First-principles data

Formula, System, Method, Remark, Intensity-weighted centroid of the harmonic frequencies [cm⁻¹]
OH-terminated α-cristobalite SiO2(101) with 4.9 single Si-OH groups per nm², "band of the Si-O stretch of OH bonded to Si (mixed with the bend of OH bonded to Si; motion of the slab's own bonds; 5 modes per cell) at the reacting site before the step O-H* + SiH2I2 → O-SiH2I* + HI, 1.6 nm² per periodic cell", rev-vdW-DF2, such values missed their lab check in r2SCAN+rVV10, 894